First-principles data

compound & functional & shortest Mg-Mg distance [Å] & shortest Mg-O distance [Å] & shortest O-O distance [Å] \\
\hline
Σ3 ATGB with boundary planes (110) and (114) and tilt axis [1-10] in cubic rock-salt MgO & r2SCAN meta-GGA & 2.54 & 1.86 & 2.80 \\